DFT results

Crystal, Case, Functional, Remark, "Lower bound on log10 of the ratio of uptake rates, Ru(0001) to Al2O3, at 150 °C", "Lower bound on log10 of the ratio of uptake rates, Ru(0001) to Al2O3, at 250 °C", "Lower bound on log10 of the ratio of uptake rates, Ru(0001) to Al2O3, at 350 °C", "Upper bound for the uptake rate on Ru(0001) relative to that on Al2O3, as log10, at 150 °C", "Upper bound for the uptake rate on Ru(0001) relative to that on Al2O3, as log10, at 250 °C", "Upper bound for the uptake rate on Ru(0001) relative to that on Al2O3, as log10, at 350 °C"
"pair of bare Ru(0001) and, as its reference, amorphous Al2O3 with 7.2 OH/nm²", "initial uptake of tricarbonyl(trimethylenemethane)ruthenium after the inhibitor aniline (100 Pa; a layer with a one-molecule gap in each cell wherever it stays), precursor at 10 Pa", transition-state theory on rev-vdW-DF2//r2SCAN+rVV10 (no better than guessing on published processes), "this method missed its lab check on sticking probabilities; first steps on ideal surfaces, not a film's selectivity; one patch of a glass that a learned potential made; the limits are for a further step that takes 1 s or no time; the slab has a lower form; this approach missed its lab check on selectivity; uptake on Ru(0001) may be too high", 9.8, 9.0, 8.5, 13.6, 12.2, 12.0